Simulation summary

Calculations on C18H17ClN2O2 (P-1, triclinic) with r²SCAN+SOC yield a r2SCAN gap with the coupling of 1.89 eV.